First-principles data

At the r²SCAN level, the Ga_{Al}-v_{N} associate in AlN (aluminum nitride) (in the q = +1 charge state) (remark: such values missed their lab check) shows an initial-state N 1s binding-energy shift from the perfect crystal (mean over 3 atoms 2.4 Å from the defect's centre) of 0.70 eV, an initial-state N 1s binding-energy shift from the perfect crystal (one atom 2.9 Å from the defect's centre) of 0.66 eV, an initial-state N 1s binding-energy shift from the perfect crystal (mean over 2 atoms 3.2 Å from the defect's centre) of 0.66 eV, an initial-state N 1s binding-energy shift from the perfect crystal (mean over 2 atoms 3.6 Å from the defect's centre) of 0.73 eV and an initial-state N 1s binding-energy shift from the perfect crystal (mean over 2 atoms 3.9 Å from the defect's centre) of 0.67 eV.
At the DD-r2SCAN level, the Si_{Ga}-Zn_{Ga} associate in monoclinic InGaZnO4 (IGZO) [No. 10] (ordered cation distribution, stable (not metastable) configuration for each charge state) (remark: the supercell may bias an open shell's anisotropy; not checked against measurements) shows a slope of the formation energy with tensile biaxial strain in the (001) plane (charge +1, Fermi level at the valence band top) of 121 meV/% and a slope of the formation energy with tensile strain under uniaxial stress along [100] (charge +1, Fermi level at the valence band top) of 44 meV/%.
At the r2SCAN ΔSCF on r2SCAN+rVV10 geometries level, a C atom (in C7H9Ru; bonded to 3 H and C) of the adsorbed product of the step O-H* + Ru(EtCp)2 → O-Ru(EtCp)* + EtCpH on (0001)-oriented α-Al2O3 with its surface hydroxylated to 15.3 bridging OH per nm² (surface coverage 0.73 nm⁻²) (remark: its lab check passed, but had no case like this; the product may have lower forms) shows a core-level C 1s binding energy (from the vacuum level of the adsorbate-free surface, calibrated to one measured line) of 289.25 eV.
At the harmonic transition-state theory on rev-vdW-DF2 level, H2* → 2 H* on Cp-precovered Rh(111) (2.5 Cp/nm²) (surface cell area 1.57 nm²) (remark: this method missed its lab check on clean surfaces' barriers) shows a log10 of the backward rate constant in s⁻¹ (300 °C, per site at unit coverages) of 7.6 and a log10 of the reaction probability per collision from the gas (300 °C, if the layer doesn't block it) of -0.2.
At the r2SCAN+rVV10 level, a slab model of the orthorhombic Pca21 Hf0.5Zr0.5O2 (100) surface (free-standing, 6 cation layers) (polarization along c, alternating Hf and Zr planes, 2 O replaced by NH per 26 Å² cell on each surface) (remark: not checked against measurements) shows a mean bond length of N bound to 4 cations (at the polarization's positive face) of 2.17 Å, a mean Bader charge of N bound to 4 cations (at the polarization's positive face) of -1.67 e, a mean bond length of NH2 bound to 2 cations (at the polarization's positive face) of 2.32 Å, a mean Bader charge of NH2 bound to 2 cations (at the polarization's positive face) of -0.67 e, a mean bond length of O bound to 2 cations (at the polarization's positive face) of 2.02 Å and a mean Bader charge of O bound to 2 cations (at the polarization's positive face) of -1.29 e.
According to r2SCAN on r2SCAN+rVV10 geometries, a Cl atom (bonded to Al, and to Ir of the surface) of intact adsorbed AlMe2Cl on Ir(111), with a quarter layer of O in fcc hollows (2×2) (coverage 0.98 per nm²) (remark: at best metastable, as a reacted form is lower) has a Bader charge of Cl (ground state) of -0.60 e, a Bader charge of Cl (with the core hole, counting its charge) of -0.04 e and an adsorbate's gain of Bader electrons with the core hole (which overstates the charge transfer) of 0.43.
According to r2SCAN+rVV10, a slab model of the orthorhombic Pca21 HfO2 (111) surface (free-standing, 3 cation layers) (polarization along c, 1 OH⁻ adsorbed on the positive surface and 1 H⁺ on the negative surface per 45 Å² cell) (remark: not checked against measurements) has a surface stress along the cell's 7.11 Å edge (positive if tensile) of 5.45 N/m, a surface stress perpendicular to the cell's 7.11 Å edge (positive if tensile) of 3.01 N/m and a magnitude of the shear surface stress along the cell's 7.11 Å edge of 0.11 N/m.
At the one-shot HSE06 on r2SCAN+rVV10 orbitals and geometries level, a free-standing (110)-cut slab of CaF₂-type CeO2 (Fm-3m) containing 3 cation planes (nothing adsorbed on either face) (remark: not checked against measurements; the k-mesh can miss a band edge) shows an ionisation energy (mean of both faces) of 5.31 eV.
According to LAK, PdBi [Cmc21] (r2SCAN structure, axes b < a < c) has a ballistic conductance per area (across the (111) plane) of 0.519 ×10¹⁵ S/m².
At the rev-vdW-DF2 level, the band of the bend of OH bonded to Si (the highest in wavenumber of 4 such; one mode per cell) at the reacting site before the step O-H* + SiMe2(NMe2)2 → O-SiMe(NMe2)2* + CH4 on SiO2 (amorphous, surface OH: 4.1 nm⁻²) (cell area 1.5 nm²) (remark: not checked against measurements; one small patch, and a learned potential made the glass) shows an infrared intensity (per cell, field normal to the surface) of 22 km/mol.
According to B2GP-PLYP-D3(BJ)//ωB97X-D3(BJ), dissociative ionization of gaseous Cu(OAc)2 to Cu(OAc)⁺ + OAc + 2e⁻ by electron impact (remark: not checked against measurements) has a thermochemical threshold energy at 0 K of 12.24 eV.
According to PBEsol on HSE06 geometries, the F_{i}-F_{i} associate in 4H-silicon carbide [No. 186] (4H polytype, charge -1, spin 1/2, about Cs symmetry, nucleus: Si with 4 C at 1.85 to 1.89 Å, 4.36 Å from the atom with the most spin, mean of 2 alike) (remark: this charge is never the stable one; the isotropic part lacks core polarization) has an isotropic ²⁹Si hyperfine coupling a of -18.3 MHz and an axial ²⁹Si hyperfine coupling b (A∥ = a + 2b) of -2.32 MHz.
At the HSE06-D3(BJ)//r2SCAN+rVV10 level, the etch step (*Ge)(*Si)(*SiH)SiH + H(g) → (*Ge)(*SiH)SiH2 + *Si• (H• breaking the Si-Si back bond; Ge in place of one of the site's Si neighbours) on Si(100)-(2×1), with one H on each dimer atom (1.18 nm² cell) (remark: not checked against measurements) shows a reaction energy (from the separated reactants to the product) of -0.95 eV.
According to LAK on r2SCAN geometries, an O atom (neighbours Ga at 1.92 Å (which has 3 O), Ga at 1.99 Å (4 O), Zn at 2.09 Å (5 O), In at 2.29 Å (5 O); 2.83 Å from the defect) at an O vacancy holding one H (charge 0; as H on metal; the missing O was bonded to 2 Ga and 1 Zn; nearest metals Ga at 1.7 Å, Zn at 1.9 Å, Ga at 1.9 Å, Ga at 2.9 Å and Zn at 3.5 Å) in amorphous In-Ga-Zn oxide (In:Ga:Zn = 1:3:2) (remark: a learned potential made the glass; this form is never the stable one in HSE06) has a net s spin on the atom (in its PAW sphere) of 0.004 electrons and a net p spin on the atom (in its PAW sphere) of 0.034 electrons.
According to RPBE on rev-vdW-DF2 geometries, one silver atom on an unsupported 1H-TaS2 monolayer with a pair of sulfur vacancies stacked directly above one another in the two faces (remark: not checked against measurements; assumes that the spin changes freely) has a barrier to pass through the sheet from where it lands of 2.12 eV.
According to B2GP-PLYP-D3(BJ)//ωB97X-D3(BJ), the gas-phase dissociative electron attachment e⁻ + GaH3(NCMe) → GaH2(NCMe) + H⁻ (NCMe: acetonitrile) (remark: not checked against measurements) has a thermochemical threshold energy at 0 K of 2.93 eV.
According to r2SCAN-D4//PBE0-D3(BJ), the gas-phase reaction AlH2(OMe) → AlH(OMe) + H (remark: not checked against measurements) has a bond dissociation enthalpy at 298 K of 335.8 kJ/mol.
According to r2SCAN+rVV10 on rev-vdW-DF2 geometries, an ordered monolayer of the thiol C10H5F17S (R-SH → RS* + ½ H2, R = 1H,1H,2H,2H-perfluorodecyl) on bare Cu(111) substrate (surface density 3.64 molecules per nm², 2 in each cell) (remark: this kind of calculation missed its lab check; without the metal adatoms that real thiolates bind; such changes were mostly too negative) has a change in work function on coating of 0.16 eV.
According to r2SCAN+rVV10//rev-vdW-DF2, the reaction BH3* + F* → BH2* + HF* on Mo(110) precovered with 10.7 F per nm² (surface cell area 1.12 nm²) (remark: the same calculation in rev-vdW-DF2 missed its lab check on clean surfaces' barriers; the layer has a lower arrangement that the search missed; the layer rearranges into a higher form than its reference, and a lower one may exist) has an energy of the transition state less that on the clean surface, both relative to the gas of 0.53 eV.
At the r2SCAN+rVV10//rev-vdW-DF2 level, cyclo-C(CHCH)CCCHCH adsorbed on Ru(10-15) (remark: the same calculation in rev-vdW-DF2 missed its lab check) shows a formation energy (against CH4(g) and H2(g)) of 6.91 eV.
According to HSE06//r2SCAN+rVV10, the reaction O(surface) + Cl2(g) → 2 Cl(surface) + 1/2 O2(g) on initially bare wurtzite ZnO(10-10) after substituting 2 Cl for each of 0.7 O per nm² (1.34 nm² surface cell) (remark: not checked against measurements) has a mean reaction energy (from zero up to this coverage) of -1.62 eV.
According to ωB97M-V//ωB97X-D3(BJ), the gas-phase dissociative ionization e⁻ + HOF → OH⁺ + F + 2 e⁻ (remark: not checked against measurements) has a thermochemical threshold energy at 0 K of 15.02 eV.
According to r²SCAN, cleavage along a (111) plane decorated with H interstitials in cubic Ge (germanium) [No. 227] (H coverage 14.31 atoms nm⁻² or 2 per primitive 1×1 cell of the plane, no net cell charge, cut through a 2.46 Å interlayer gap, H embedded in the bulk before separation) (remark: the guests by themselves already part the crystal) has a Bader charge of H of -0.30 e, a shortest H-Ge distance of 1.547 Å and an expansion normal to the sheet of 2.68 Å.
According to r2SCAN-D4//ωB97X-D3(BJ), the pre-reaction complex in the gas-phase reaction of WF6 with Si(NH2)(OSiH3)3 to give W(NHSi(OSiH3)3)F5 and HF (singlet; second reactant: a molecular model of an amino group on oxide; surface modeled: silicon oxynitride) (remark: not checked against measurements) has an enthalpy at 298 K relative to the separated reactants of -35.4 kJ/mol.